Calculated properties

r²SCAN gives a neutral Se-on-Mo antisite defect (SeMo) (site 2 of 4) in trigonal ordered MoS$_{1.75}$Se$_{0.25}$ in P3m1 (48-atom simulation cell, with respect to the elemental phases) (remark: doubtful: it includes the strain energy of another functional's geometry) a formation energy E$_{f}$ of 6.9 eV. optB88-vdW gives a (11-20) slab of rhombohedral Ga$_{2}$NP in R3m (3.6 Å thick) a conduction band minimum below the vacuum level of 3.7 eV.